{"formula": "Cu5CoPd3Pt", "sg": "Pmm2, orthorhombic", "xc": "r²SCAN", "volume [Å³/atom]": 13.0}
{"formula": "YScAl2N4", "sg": "R3m, rhombohedral", "xc": "SevenNet-l3i5 (machine-learned potential)", "volume [Å³/atom]": 10.7}
{"formula": "ordered Si0.5Sn0.5", "sg": "I-4, tetragonal", "case": "-0.8% biaxial strain in the (001) plane", "xc": "GGA-PBEsol", "volume [Å³/atom]": 26.3}
{"formula": "Ru9Pt", "sg": "P-6m2", "case": "at 2.5 GPa", "xc": "GGA-PBEsol", "volume [Å³/atom]": 13.4}